According to transition-state theory on ωB97M-V//r2SCAN+rVV10, H2O adsorbed on a full inhibitor layer of bis(dimethylamino)dimethylsilane (bound by SiMe2(NMe2)2 + H* → SiC4H12N* + C2H7N; 0.7 per nm²) on methylated amorphous SiO2 (a model of SiOCH), with 2.8 Si-CH3 and 1.4 OH per nm² (1.45 nm² cell) (remark: r2SCAN+rVV10 missed its lab check on layers' densities and losses; one patch of a glass that a learned potential made; the slab may have a lower form) has a Arrhenius activation energy of molecular desorption (250 °C) of 0.20 eV, a log10 of the rate constant of molecular desorption in s⁻¹ (150 °C) of 12.1, a log10 of the rate constant of molecular desorption in s⁻¹ (250 °C) of 12.6, a log10 of the rate constant of molecular desorption in s⁻¹ (350 °C) of 12.9 and a log10 of the rate constant of molecular desorption in s⁻¹ (450 °C) of 13.1.
At the scalar-relativistic CCSD(T) level, an isolated pair of neutral H and As atoms (lowest electronic state found, head-on collision, by centre-of-mass energy) (remark: not checked against measurements) shows a distance of closest approach (at 1 eV) of 1.074 Å, a distance of closest approach (at 3 eV) of 1.006 Å, a distance of closest approach (at 10 eV) of 0.865 Å, a distance of closest approach (at 30 eV) of 0.680 Å, a distance of closest approach (at 100 eV) of 0.4541 Å and a distance of closest approach (at 300 eV) of 0.2917 Å.
According to r2SCAN+rVV10 on r2SCAN geometries, an extra Al atom in amorphous SiOCN with 11% H (charge +1, Fermi level at mid-gap, mean over cells' lowest sites) (remark: not checked against measurements; the glass is a bond-switching model) has a solution energy (against bulk Al) of 0.38 eV and a solution energy (against a free Al atom) of -3.36 eV.
At the ωB97M-V//ωB97X-D3(BJ) level, the gas-phase dissociative ionization e⁻ + YBr → Y⁺ + Br + 2 e⁻ (remark: not checked against measurements; includes a large, rough spin-orbit shift; a ground state's spin is unsure; spin-contaminated) shows a thermochemical threshold energy at 0 K of 10.61 eV.